Formula, System, Functional, Remark, Result
a-SiO2 surface at a free OH coverage of 1.4 per nm², "recoil ejection of O from the surface, kick along the outward normal to the O atom, which has 2 O-Si bonds to the surface and lies 0.64 Å below the highest atom, 1.45 nm² cell at 0 K", RPBE on r2SCAN geometries, not checked against measurements; a learned potential made the glass, "unrelaxed binding energy of O (cost of removal as a neutral atom, all atoms fixed) 8.58 eV"
"F-substituted H:Si(100)-(2×1) (1.7 F/nm² replacing H, originally one H per dimer atom)", "recoil ejection of SiF from the surface, kick along the outward normal to the group SiF as a whole, which has 3 Si-Si bonds to the surface and whose Si lies 1.51 Å below the highest atom, 1.18 nm² cell at 0 K", r2SCAN, this method missed its lab check on differences between elements' cohesive energies, "unrelaxed binding energy of SiF (cost of removal as a neutral unit, all atoms fixed) 6.41 eV"
F-modified TiN(100) (22.4 F nm⁻² added to the bare surface), "recoil ejection of F from the surface, kick along the outward normal to the F atom, which has 1 F-Ti bond to the surface and is outermost, 0.71 nm² cell at 0 K", r2SCAN+rVV10 on r2SCAN geometries, not checked against measurements, "unrelaxed binding energy of F (cost of removal as a neutral atom, all atoms fixed) 5.42 eV"
bare amorphous HfO2, "recoil ejection of O from the surface, kick along the outward normal to the O atom, which has 2 O-Hf bonds to the surface and is outermost, 1.19 nm² cell at 0 K", r2SCAN, not checked against measurements; a learned potential made the glass, "unrelaxed binding energy of O (cost of removal as a neutral atom, all atoms fixed) 9.57 eV"
"initially bare Cu(111), then modified (added Cl: 1.5 per nm²)", "recoil ejection of Cl from the surface, kick along the outward normal to the Cl atom, which has 3 Cl-Cu bonds to the surface and is outermost, 0.66 nm² cell at 0 K", RPBE on r2SCAN geometries, the same calculation in r2SCAN missed its lab check on differences between elements' cohesive energies, "unrelaxed binding energy of Cl (cost of removal as a neutral atom, all atoms fixed) 2.90 eV"
"Si0.5Ge0.5(100)-(2×1), with one H on each dimer atom, then modified (added HCl: 0.8 per nm²)", "recoil ejection of GeH2 from the surface, kick along the outward normal to the group GeH2 as a whole, which has 1 Ge-Si and 1 Ge-Ge bonds to the surface and whose Ge lies 1.76 Å below the highest atom, 1.22 nm² cell at 0 K", PBEsol on r2SCAN geometries, not checked against measurements, "unrelaxed binding energy of GeH2 (cost of removal as a neutral unit, all atoms fixed) 4.35 eV"
β-Si3N4(0001) with 6.0 F and 6.0 NH per nm², "recoil ejection of SiF from the surface, kick 25° from the outward normal at a random open azimuth to the group SiF as a whole, which has 3 Si-N bonds to the surface and whose Si lies 1.28 Å below the highest atom, 1.50 nm² cell at 0 K", r2SCAN+rVV10 on r2SCAN geometries, not checked against measurements, "unrelaxed binding energy of SiF (cost of removal as a neutral unit, all atoms fixed) 13.46 eV"
"amorphous Si2N2O with 1.7 NH2, 3.4 OH and 3.4 NH per nm²", "recoil ejection of NH2 from the surface, kick along the outward normal to the group NH2 as a whole, which has 1 N-Si bond to the surface and whose N lies 0.66 Å below the highest atom, 1.18 nm² cell at 0 K", PBEsol on r2SCAN geometries, not checked against measurements; a learned potential made the glass, "unrelaxed binding energy of NH2 (cost of removal as a neutral unit, all atoms fixed) 5.32 eV"
bare anatase TiO2(101), "recoil ejection of O from the surface, kick along the outward normal to the O atom, which has 3 O-Ti bonds to the surface and lies 0.64 Å below the highest atom, 1.16 nm² cell at 0 K", r2SCAN, not checked against measurements, "unrelaxed binding energy of O (cost of removal as a neutral atom, all atoms fixed) 8.82 eV"
Cl/W(110) at a coverage of 7.1 atoms/nm², "recoil ejection of Cl from the surface, kick along the outward normal to the Cl atom, which has 3 Cl-W bonds to the surface and is outermost, 0.85 nm² cell at 0 K", RPBE on r2SCAN geometries, the same calculation in r2SCAN missed its lab check on differences between elements' cohesive energies, "unrelaxed binding energy of Cl (cost of removal as a neutral atom, all atoms fixed) 3.48 eV"
H/Ru(0001) at a coverage of 5.3 atoms/nm², "recoil ejection of H from the surface, kick along the outward normal to the H atom, which has 3 H-Ru bonds to the surface and is outermost, 0.76 nm² cell at 0 K", r2SCAN, this method missed its lab check on differences between elements' cohesive energies, "unrelaxed binding energy of H (cost of removal as a neutral atom, all atoms fixed) 2.94 eV"